r2SCAN predicts that Ge5Si3 (Pm) has a distance from silicon to the closest atom in its first coordination shell of 2.386 Å and a maximum distance from Si to its first-shell neighbors of 2.418 Å.